Relaxed structures from a DFT study of these cases:
- an As dangling bond (backed by three Ga) with added H near the interface of HfO2 on GaAs(110)
- an As dangling bond (backed by three Ga) near the interface of HfO2 on GaAs(110)

They can include metastable forms and reference structures, such as a clean host or a free molecule. Learned potentials proposed many of the starting structures, and made any amorphous part.

A periodic cell (As48Ga48H4Hf39O78), relaxed in r2SCAN:
217
Lattice="11.3358 0 0 0 12.0234 0 -0.0142 0.5917 27.5038" pbc="T T T"
As 7.13 0.144 0.074
Ga 8.148 2.383 0.119
Ga 8.769 10.236 0.19
As 1.356 0.022 0.305
As 6.768 4.481 0.333
Ga 2.833 1.988 0.483
As 1.278 3.919 0.487
Ga 2.812 10.08 0.58
As 1.411 8.057 0.734
Ga 2.551 5.895 0.909
Ga 7.641 6.712 0.975
Ga 5.847 0.054 2.209
As 9.757 2.132 2.203
Ga 11.299 0.133 2.308
Ga 5.558 4.063 2.413
Ga 11.119 4.13 2.37
As 9.717 6.221 2.383
Ga 5.878 7.896 2.392
As 4.474 10.013 2.366
As 9.842 10.172 2.436
As 4.276 1.988 2.472
As 4.219 6.089 2.634
Ga 11.196 8.14 2.592
Ga 8.477 2.126 4.3
Ga 2.903 10.127 4.325
As 1.389 0.102 4.369
As 7.067 0.136 4.371
Ga 2.803 2.103 4.41
As 1.317 4.118 4.369
As 7.051 4.141 4.407
Ga 2.741 6.111 4.539
Ga 8.489 6.142 4.482
As 7.065 8.142 4.542
As 1.393 8.171 4.511
Ga 8.459 10.144 4.451
As 9.895 2.139 6.345
Ga 5.637 0.146 6.353
As 4.201 2.151 6.443
Ga 5.649 4.133 6.415
Ga 11.32 4.132 6.402
As 4.207 10.18 6.421
Ga 0 12.149 6.413
As 9.912 6.15 6.472
As 4.224 6.159 6.505
Ga 5.632 8.174 6.487
Ga 11.323 8.161 6.507
As 9.899 10.168 6.463
Ga 8.483 2.15 8.353
As 1.421 4.173 8.39
As 7.051 4.163 8.441
Ga 2.806 10.189 8.439
As 7.062 12.174 8.357
Ga 2.82 2.146 8.464
Ga 2.839 6.167 8.512
Ga 8.479 6.166 8.456
As 1.408 8.174 8.508
As 7.058 8.189 8.487
Ga 8.506 10.171 8.484
As 1.373 12.191 8.479
As 9.94 2.201 10.337
Ga 5.648 12.181 10.348
Ga 0.035 4.19 10.379
Ga 5.611 4.165 10.446
As 4.209 2.153 10.481
As 4.237 6.208 10.53
As 9.897 6.174 10.455
Ga 0.025 8.139 10.536
Ga 5.629 8.227 10.473
As 4.169 10.216 10.469
As 9.959 10.165 10.5
Ga 0.003 12.199 10.547
As 7.255 12.192 12.202
Ga 8.477 2.281 12.266
As 1.495 4.178 12.34
As 7.004 4.203 12.446
Ga 8.368 6.216 12.374
As 7.003 8.242 12.475
Ga 8.558 10.13 12.515
Ga 2.722 10.215 12.508
Ga 2.894 2.136 12.594
As 1.431 8.127 12.572
Ga 2.953 6.145 12.656
As 1.341 12.242 12.651
Ga 5.678 12.113 13.955
As 9.991 2.357 14.208
Ga 11.311 4.514 14.174
As 9.653 6.258 14.417
Ga 11.165 8.204 14.44
As 4.15 10.25 14.414
Ga 5.619 8.249 14.525
As 4.339 2.08 14.564
Ga 5.685 4.179 14.558
As 4.268 6.196 14.741
As 9.779 10.209 14.68
Ga 11.101 12.251 14.665
H 8.947 2.423 15.3
O 1.155 5.095 15.432
O 6.509 11.716 15.599
H 6.57 8.475 15.738
O 7.017 4.159 15.966
O 0.399 8.041 16.314
O 0.083 0.749 16.518
Hf 4.378 11.956 16.642
Hf 8.328 5.665 16.772
Hf 1.575 6.277 16.853
O 8.66 7.923 17.233
O 9.066 3.859 17.315
Hf 10.246 9.098 17.357
Hf 7.247 11.648 17.406
O 3.088 1.227 17.467
O 5.862 1.233 17.473
O 6.529 6.334 17.455
O 2.768 10.787 17.497
Hf 6.938 2.904 17.645
O 3.262 7.513 17.638
O 8.53 1.354 17.71
Hf 10.393 2.375 17.698
O 2.901 4.948 17.727
O 5.398 10.54 17.755
O 9.002 10.704 17.835
O 5.105 3.823 17.877
O 0.231 5.555 18.056
Hf 4.653 5.971 18.076
Hf 1.303 12.211 18.07
O 1.083 2.489 18.213
Hf 3.222 3.043 18.4
Hf 3.747 9.317 18.497
O 0.123 10.433 18.647
O 8.725 5.988 18.772
Hf 7.424 7.606 18.982
O 10.654 7.969 19.051
O 10.814 0.944 19.151
O 5.297 7.79 19.276
O 7.249 11.818 19.509
O 7.188 3.263 19.679
O 10.417 3.468 19.685
Hf 10.565 5.974 19.668
Hf 9.313 11.735 19.656
O 2.205 9.102 19.849
O 7.738 9.316 19.904
O 1.955 0.698 19.988
O 4.378 2.179 20.034
O 4.959 5.276 20.015
O 2.271 3.759 20.06
O 4.282 10.362 20.237
Hf 0.216 9.185 20.364
Hf 0.732 2.421 20.465
Hf 6.33 10.498 20.731
O 7.275 6.854 20.872
O 8.929 1.283 21.026
Hf 8.795 3.425 20.978
Hf 5.554 3.485 20.985
O 0.733 6.427 21.011
O 10.17 10.615 21.082
Hf 3.513 0.637 21.257
O 9.447 5.309 21.254
Hf 5.294 6.81 21.362
O 3.33 7.102 21.497
Hf 2.286 5.172 21.563
O 5.447 12.142 21.635
O 10.112 8.064 21.677
Hf 3.187 9.21 21.757
O 5.384 8.854 21.954
O 0.135 1.314 22.106
O 0.873 3.725 22.095
O 7.23 4.381 22.147
O 4.146 4.339 22.243
O 1.199 8.955 22.194
O 7.581 10.885 22.399
O 2.893 1.966 22.529
O 3.031 11.121 22.537
Hf 8.227 6.295 22.628
O 5.93 2.361 22.739
Hf 9.277 9.591 22.764
Hf 9.644 0.931 22.946
O 9.312 3.038 22.919
Hf 0.302 7.289 23.049
O 5.933 6.573 23.279
O 1.766 5.831 23.377
O 7.83 8.278 23.356
Hf 6.213 12.328 23.456
O 10.045 6.13 23.63
Hf 0.938 2.447 23.764
O 10.073 11.171 23.816
O 3.57 8.957 23.882
Hf 4.203 3.038 23.959
Hf 5.894 8.729 24.013
O 7.881 1.185 24.114
Hf 7.591 3.236 24.067
O 10.484 8.682 24.151
O 5.485 10.653 24.29
O 4.518 0.954 24.468
O 7.815 5.382 24.533
O 1.785 0.567 24.6
O 10.731 1.469 24.649
Hf 3.307 11.271 24.578
O 3.973 5.071 24.732
O 2.429 3.227 24.867
O 0.184 4.227 24.91
O 5.886 3.604 25.041
O 1.206 7.419 25.089
Hf 5.734 5.711 25.237
O 1.369 10.059 25.244
Hf 2.019 5.244 25.318
Hf 0.118 11.655 25.342
Hf 9.839 5.137 25.382
O 5.087 7.657 25.512
Hf 2.991 8.397 25.723
H 8.835 8.547 25.79
O 8.771 3.409 25.856
Hf 11.001 8.518 26.064
O 3.659 10.235 26.4
O 10.264 6.705 26.469
O 3.1 6.545 26.599
As 7.618 8.929 26.617
O 10.361 10.476 26.635
H 3.9 2.665 26.861
